First-principles data

According to transition-state theory on optB88-vdW//r²SCAN+rVV10 (no better than guessing on published processes), the initial uptake of tetrakis(dimethylamido)hafnium after the inhibitor 3-hexyne (100 Pa; a layer with a one-molecule gap in each cell wherever it stays) on bare (001) face of TiSi2 in the C54 structure versus a-HfO2 with an areal OH density of 6.7 nm⁻² (precursor partial pressure 10 Pa) (remark: r2SCAN+rVV10 missed its lab check on sticking probabilities; first steps on ideal surfaces, not a film's selectivity; one patch of a glass that a learned potential made; the limits are for a further step that takes 1 s or no time; the slab has a lower form; this approach missed its lab check on selectivity; uptake on TiSi2(001) is rough) has a lower bound on log10 of the TiSi2(001):HfO2 uptake-rate ratio at 150 °C of -3.4 and a log10 of the TiSi2(001)/HfO2 uptake rate ratio, upper limit, at 150 °C of 0.0.